Simulation summary

MgGa$_2$S$_4$ (P$\bar{4}$2m, #111) by DFT (PBEsol) → elastic constant C33 61.48 GPa, elastic constant C44 25.81 GPa, Poisson's ratio (Hill average) 0.293, longitudinal speed of sound in a polycrystal 4.946 km/s, transverse speed of sound in a polycrystal 2.679 km/s, elastic Debye temperature 319.9 K
Hf2S3Te (P3m1) by rVV10 → elastic constant C33 42.62 GPa, elastic constant C44 9.76 GPa, Poisson's ratio (Hill average) 0.245
SrZrV$_2$O$_8$ (P$\bar{3}$m1, #164) by DFT (PBEsol) → elastic constant C33 108.9 GPa, elastic constant C44 20.73 GPa, Poisson's ratio (Hill average) 0.346, longitudinal speed of sound in a polycrystal 5.455 km/s, transverse speed of sound in a polycrystal 2.649 km/s, elastic Debye temperature 355.4 K
Zr4HfRu (P4/mmm) by HSE06 hybrid DFT → elastic constant C33 149.0 GPa, elastic constant C44 71.88 GPa, Poisson's ratio (Hill average) 0.277, longitudinal speed of sound in a polycrystal 4.798 km/s, transverse speed of sound in a polycrystal 2.663 km/s, elastic Debye temperature 319.5 K
VB$_3$ (R$\bar{3}$m, #166) by r2SCAN meta-GGA → elastic constant C33 207.3 GPa, elastic constant C44 213.0 GPa, Poisson's ratio (Hill average) 0.217, longitudinal speed of sound in a polycrystal 10.39 km/s, transverse speed of sound in a polycrystal 6.248 km/s, elastic Debye temperature 1011 K
CoNi4Al5 (P4/mmm) by DFT (PBEsol) → elastic constant C33 220.7 GPa, elastic constant C44 133.5 GPa, Poisson's ratio (Hill average) 0.307, longitudinal speed of sound in a polycrystal 6.797 km/s, transverse speed of sound in a polycrystal 3.589 km/s, elastic Debye temperature 527.2 K
BaFe$_2$PAs (I4mm, #107) by HSE06 hybrid DFT → elastic constant C33 100.8 GPa, elastic constant C44 51.54 GPa, Poisson's ratio (Hill average) 0.238, longitudinal speed of sound in a polycrystal 5.083 km/s, transverse speed of sound in a polycrystal 2.982 km/s, elastic Debye temperature 374.2 K
Pt$_4$Cu$_3$ (R3, #146) by DFT (PBEsol) → elastic constant C33 348.4 GPa, elastic constant C44 62.49 GPa, Poisson's ratio (Hill average) 0.367, longitudinal speed of sound in a polycrystal 4.384 km/s, transverse speed of sound in a polycrystal 2.011 km/s, elastic Debye temperature 282.5 K
Sr2PdGa3 (P-6m2) by HSE06 hybrid DFT → elastic constant C33 40.34 GPa, elastic constant C44 25.71 GPa, Poisson's ratio (Hill average) 0.313, longitudinal speed of sound in a polycrystal 3.644 km/s, transverse speed of sound in a polycrystal 1.901 km/s, elastic Debye temperature 215.7 K
FrNa2AsO4 (I-42m) by DFT (PBEsol) → elastic constant C33 57.46 GPa, elastic constant C44 15.08 GPa, Poisson's ratio (Hill average) 0.310, longitudinal speed of sound in a polycrystal 3.732 km/s, transverse speed of sound in a polycrystal 1.956 km/s, elastic Debye temperature 252.4 K
PtV$_2$Si$_2$ (P4/mbm, #127) by DFT (PBEsol) → elastic constant C33 238.6 GPa, elastic constant C44 139.0 GPa, Poisson's ratio (Hill average) 0.282, longitudinal speed of sound in a polycrystal 6.282 km/s, transverse speed of sound in a polycrystal 3.463 km/s, elastic Debye temperature 485.9 K
Ga3NPAs (P3m1) by DFT (PBEsol) → elastic constant C33 198.2 GPa, elastic constant C44 44.08 GPa, Drude plasma energy (mean over directions) 1.533 eV, Drude plasma energy (in the basal plane) 1.696 eV, Drude plasma energy (along c) 1.139 eV, resistivity times mean free path, ρλ (mean over directions) 95.54 10⁻¹⁶ Ω m²
La$_4$SnSe$_2$S (I4/mmm, #139) by DFT (PBEsol) → elastic constant C33 183.1 GPa, elastic constant C44 20.42 GPa, highest zone-centre vibration of the computed cell 249.7 cm⁻¹, energy of mixing from La4SnSe3 and La4SnS3 in the I4/mmm structure -0.366 meV/atom, Poisson's ratio (Hill average) 0.278, longitudinal speed of sound in a polycrystal 4.315 km/s
Al$_6$Si$_5$ (R$\bar{3}$c, #167) by DFT (PBEsol) → elastic constant C33 169.8 GPa, elastic constant C44 39.46 GPa, Poisson's ratio (Hill average) 0.273, longitudinal speed of sound in a polycrystal 7.587 km/s, transverse speed of sound in a polycrystal 4.237 km/s, elastic Debye temperature 525.9 K
NiCo$_2$Si$_2$ (P3m1, #156) by HSE06 hybrid DFT → elastic constant C33 453.8 GPa, elastic constant C44 72.13 GPa, Poisson's ratio (Hill average) 0.317, longitudinal speed of sound in a polycrystal 7.096 km/s, transverse speed of sound in a polycrystal 3.671 km/s, elastic Debye temperature 543.3 K
ZrGeS3Te (P3m1, #156) by rVV10 → elastic constant C33 41.41 GPa, elastic constant C44 7.41 GPa, Poisson's ratio (Hill average) 0.313
CsRb2BiF6 (R3) by DFT (PBEsol) → elastic constant C33 21.72 GPa, elastic constant C44 9.07 GPa, Poisson's ratio (Hill average) 0.342, longitudinal speed of sound in a polycrystal 2.761 km/s, transverse speed of sound in a polycrystal 1.354 km/s, elastic Debye temperature 158.3 K
Ru$_4$NiAl$_5$ (P4/mmm, #123) by DFT (PBEsol) → elastic constant C33 335.8 GPa, elastic constant C44 124.0 GPa, Poisson's ratio (Hill average) 0.277, longitudinal speed of sound in a polycrystal 6.785 km/s, transverse speed of sound in a polycrystal 3.769 km/s, elastic Debye temperature 532.6 K
Ta$_3$GaC$_2$ (P6$_3$/mmc, #194) by DFT (PBEsol) → elastic constant C33 388.5 GPa, elastic constant C44 175.1 GPa, Poisson's ratio (Hill average) 0.233, longitudinal speed of sound in a polycrystal 5.785 km/s, transverse speed of sound in a polycrystal 3.413 km/s, elastic Debye temperature 479.6 K
ordered Sr$_2$Sb$_{0.5}$As$_{0.5}$ (P4/mmm, #123) by HSE12 → elastic constant C33 71.12 GPa, elastic constant C44 12.75 GPa, Poisson's ratio (Hill average) 0.260, longitudinal speed of sound in a polycrystal 3.700 km/s, transverse speed of sound in a polycrystal 2.109 km/s, elastic Debye temperature 209.5 K
TiRuIr$_6$ (P4/mmm, #123) by DFT (PBEsol) → elastic constant C33 570.7 GPa, elastic constant C44 268.4 GPa, Poisson's ratio (Hill average) 0.237, longitudinal speed of sound in a polycrystal 5.774 km/s, transverse speed of sound in a polycrystal 3.389 km/s, elastic Debye temperature 464.1 K
CaYCo$_2$Ge$_2$ (P$\bar{3}$m1, #164) by HSE06 hybrid DFT → elastic constant C33 86.05 GPa, elastic constant C44 45.00 GPa, Poisson's ratio (Hill average) 0.301, longitudinal speed of sound in a polycrystal 4.880 km/s, transverse speed of sound in a polycrystal 2.605 km/s, elastic Debye temperature 326.9 K
KLiBe$_2$P$_2$ (P$\bar{3}$m1, #164) by DFT (PBEsol) → elastic constant C33 45.04 GPa, elastic constant C44 26.89 GPa, Poisson's ratio (Hill average) 0.188, longitudinal speed of sound in a polycrystal 6.997 km/s, transverse speed of sound in a polycrystal 4.339 km/s, elastic Debye temperature 558.0 K
HfZrMoTe$_6$ (P3m1, #156) by rVV10 → elastic constant C33 45.55 GPa, elastic constant C44 18.95 GPa, Poisson's ratio (Hill average) 0.238